C₇H₉NOS in P2₁/c
functional: r2SCAN+rVV10 shifted to the HSE06 gap
index of refraction at 589 nm approximately perpendicular to the bc-plane: 1.71
refractive index along the b axis at 589 nm: 1.79
refractive index at 589 nm at 5° to the c axis: 1.88

Y₄Au₃Ga in Pmm2
functional: DFT-r2SCAN
σ_abs/V for a small spherical nanoparticle in water at λ = 400–700 nm: 29 μm²/μm³
σ_abs/V for a small spherical nanoparticle in water at λ = 700–1350 nm: 5.6 μm²/μm³

SiPF in R3m
functional: r2SCAN + SOC
r2SCAN gap with SOC: 2.82 eV

Y₃Au₂In₄ in C2/m
functional: DFT-r2SCAN
ħω_p: 2.97 eV
RMS Fermi velocity: 4.36 ×10⁵ m/s
ρ_0 × λ: 26.0 ×10⁻¹⁶ Ω m²
smallest principal plasma frequency: 2.49 eV
maximum plasma frequency: 3.69 eV
figure of merit ρλ along the optimal transport axis: 17.6 ×10⁻¹⁶ Ω m²

Sr₂YIrO₆ in Fm3̄m, 193Ir Mössbauer spectroscopy
functional: DFT-r2SCAN
Ir Mössbauer isomer shift with respect to iridium metal: 0.16 mm/s
quadrupolar splitting for Ir: 0.00 mm/s

CrFe₃ in Cmmm
functional: DFT-r2SCAN
chromium 3d occupation number per atom: 5.2
band center ε_3d − E_F of occupied Cr states: -2.23 eV
iron 3d occupation number per atom: 6.8
band center ε_3d − E_F of occupied Fe states: -2.46 eV

Pd₂CrTe₆ in C2/m
functional: DFT-HSE06
calculated energy band gap: 0.00 eV

YRuIrSi₂ in I4̄m2
functional: DFT-r2SCAN
interband ε_2 at 3 eV: 9.4
interband ε_2 at 5 eV: 9.1

Ba₂LuBiO₆ in R3̄
functional: DFT-r2SCAN
DOS effective mass m_d* of the conduction band: 0.37 m_0
effective density of states in the conduction band at 300 K: 5.7e+18 cm⁻³
energy difference between the first and second conduction bands: 3.14 eV
m_h*: 1.3 m_0
valence band DOS mass: 5.1 m_0
N_V (300 K): 2.9e+20 cm⁻³

CuSbOSe in Pmc2₁
functional: DFT-r2SCAN
calculated minimum vertical band gap in the presence of SOC: 0.66 eV

Rb2CuVSe4 in Fddd
functional: r2SCAN+rVV10
energy separation between the two highest valence bands: 0.00 eV

Ti₃SnO in Cmcm
functional: DFT-r2SCAN
elastic tensor component C11: 184 GPa
elastic tensor component C12: 116 GPa
elastic tensor component C13: 127 GPa
elastic tensor component C22: 170 GPa
elastic tensor component C23: 139 GPa
elastic tensor component C33: 209 GPa

wurtzite-stannite copper cadmium tin sulfide
functional: DFT-r2SCAN
G: 25.4 GPa
elastic modulus (E): 68.2 GPa
Poisson's ratio ν: 0.34
ρ: 4.76 g/cm^3
bulk modulus B: 70.8 GPa
universal elastic anisotropy (A_U): 0.30
measured: Cu2CdSnS4 (tetragonal, I-42m): density = 4.766 g/cm³ (X-ray density)

SrAcAgS₃ in Cmcm
functional: r2SCAN+rVV10
hole eff. mass (a direction): 1.4 m_0
m_h* along b: 1.8 m_0
c-axis hole effective mass: 2.4 m_0

Mn₅SnCl₁₂ in C2/m
functional: r2SCAN+U+rVV10
total magnetic moment per atom: 0.28 Bohr magnetons per atom

VSe2 in P63/mmc
functional: r2SCAN+rVV10
total solar absorptance of an opaque surface: 59 %
VLT (10 nm film): 41 %
hyperbolic window width: 0.00 eV
mean imaginary part of the interband dielectric function from 800 to 2500 nm: 11

Ta₈Nb₂Al in P1̄
functional: DFT-r2SCAN
DOS at the Fermi level (SOC included): 1.11 per eV per atom
cohesive energy per atom with spin-orbit coupling (SOC): 6.99 eV per atom

CeIrSi3 in I4mm
functional: DFT-r2SCAN
real part of the relative permittivity at 633 nm: 3.6
imaginary part of the dielectric constant at a wavelength of 633 nm: 27

NpH3CPO5 in P-1
functional: DFT-HSE06
calculated minimum direct band gap: 3.68 eV

K₃Ce₃MgS₈ in R3̄m
functional: r2SCAN+rVV10
unsigned quadrupole coupling constant (QCC) of Mg: 0.978 MHz
Mg NQR frequency ν_NQR (highest line): 0.293 MHz

Tl2Zr(PO4)2 in P-3
functional: DFT-r2SCAN
EFG V_zz (Tl): -2.81 ×10²¹ V/m²
quadrupole asymmetry parameter for thallium: 0.00
EFG V_zz (Zr): 0.40 ×10²¹ V/m²
quadrupole asymmetry parameter for zirconium: 0.00
unsigned quadrupole coupling constant (QCC) of Zr: 1.68 MHz
Zr NQR frequency ν_NQR (highest line): 0.504 MHz

Ba₆Ca₅ in Immm
functional: DFT-r2SCAN
total magnetic moment per atom: 0.00 Bohr magnetons per atom

TaPd₅Al in P4/mmm
functional: DFT-r2SCAN
bulk elastic modulus: 183 GPa

Rb2HgCl4 in P21/m
functional: r2SCAN+rVV10
⟨V_Bader⟩(Rb): 28.1 Å3
⟨V_Bader⟩(Hg): 23.9 Å3
⟨V_Bader⟩(Cl): 35.2 Å3

ScCoAl in P6̄2m
functional: DFT-r2SCAN
⟨q_Bader⟩(Sc): 1.48 e
⟨q_Bader⟩(Co): -2.45 e
⟨q_Bader⟩(Al): 0.96 e

Ba6AuZn5 in Cmmm
functional: DFT-r2SCAN
σ_abs/V for a small spherical nanoparticle in water at λ = 400–700 nm: 40 μm²/μm³
σ_abs/V for a small spherical nanoparticle in water at λ = 700–1350 nm: 8.5 μm²/μm³

FePd₅Cu₄ in P4/mmm
functional: DFT-r2SCAN
total magnetic moment per atom: 0.40 Bohr magnetons per atom

La₆SiP₂S₃ in C2/m
functional: r2SCAN+rVV10
reflectance at a wavelength of 450 nm: 29 %
reflectance at a wavelength of 550 nm: 24 %
reflectance at a wavelength of 633 nm: 21 %
reflectance at a wavelength of 650 nm: 22 %

Cs2CeI2Br4 in I4/mmm
functional: r2SCAN+rVV10 shifted to the HSE06 gap
long-wavelength index of refraction: 1.96
high-frequency dielectric constant: 3.85
refractive index at a wavelength of 589 nm: 2.13
birefringence in the long-wavelength limit: 0.086
Δn at 589 nm: 0.171
lowest photon energy with direct absorption coefficient α_dir ≥ 1 μm⁻¹: 2.41 eV

C₂₄H₂₆N₄O₆S₂ in P1̄
functional: r2SCAN+rVV10
first-neighbor distance r(H–N): 1.02 angstrom
first-neighbor distance r(C–H): 1.08 angstrom
first-neighbor distance r(C–N): 1.33 angstrom
smallest carbon–carbon separation d_min: 1.37 angstrom
first-neighbor distance r(O–S): 1.46 angstrom

TlAuCl₂F₂ in C2/c
functional: r2SCAN+rVV10
⟨q_Bader⟩(Tl): 0.87 e
⟨q_Bader⟩(Au): 1.17 e
⟨q_Bader⟩(Cl): -0.41 e
⟨q_Bader⟩(F): -0.61 e

urusovite CuAlO(AsO₄)
functional: DFT-r2SCAN
elastic tensor component C11: 141 GPa
elastic tensor component C12: 51.6 GPa
elastic tensor component C13: 54.0 GPa
elastic tensor component C22: 138 GPa
elastic tensor component C23: 35.2 GPa
elastic tensor component C33: 107 GPa